First-principles data

crystal & space group & case & theory & result & experiment \\
\hline
YCo$_2$Cu & R$\bar{3}$m & double counting: fixed, bands: r2scan, kelvin: 600 & r²SCAN+DMFT at 600 K with a fixed double counting, paramagnetic & paramagnet's gap by DMFT 0.0 eV; paramagnet's largest lasting local moment along one axis by DMFT 0.49 μB; largest instantaneous local moment along one axis by DMFT 1.45 μB & - \\
Mg$_2$SiO$_4$ (magnesium orthosilicate) & Fd$\bar{3}$m & - & r2SCAN & shear modulus 129 GPa; Young's modulus 316 GPa & shear modulus 120 GPa (ringwoodite, 298 K); Mg2SiO4 (orthorhombic, Pnma): Young's modulus 201 GPa (polycrystal, 293 K, isotropic average from single-crystal data) \\
Bi$_2$GaSnTe$_6$ & P3m1 & - & r²SCAN+rVV10 & magnetic moment 0.00 μB/atom & - \\
Fe$_{15}$Pd (100) surface & Pm$\bar{3}$m & - & r2SCAN & surface energy 2.30 J/m2 & - \\
Nb4Fe7Ge & P-3m1 & - & r2SCAN & volume 13.8 Å³/atom & - \\
AgCuMn2Cr2O8 & Imm2 & - & r²SCAN+U & formation energy -1.72 eV/atom & - \\
NiGe(BO$_3$)$_2$ & R$\bar{3}$ & - & r²SCAN+U & shear modulus 111 GPa; Young's modulus 280 GPa & - \\
CsCrN2 & Fd-3m & - & r2SCAN & formation energy -0.57 eV/atom & - \\